Simulation summary

With transition-state theory on rev-vdW-DF2//r2SCAN+rVV10, we obtain for tetrakis(dimethylamido)hafnium adsorbed on Si$_{0.5}$Ge$_{0.5}$(100)(2×1) at 1 ML H coverage (one H on each dimer atom) (lateral cell area 1.22 nm², under 10 Pa of gas) (remark: not checked against measurements; one random arrangement of the alloy) a log10(equilibrium coverage) of the molecularly adsorbed species at 250 °C, as a fraction of sites and with reactions neglected of -9.8.
Calculations on gaseous RhCl3⁻ (quartet, anion of: rhodium trichloride) with B2GP-PLYP-D3(BJ)//ωB97X-D3(BJ) (remark: a ground state's spin is unsure) yield an electronic energy difference E(doublet) − E(quartet) of 0.08 eV.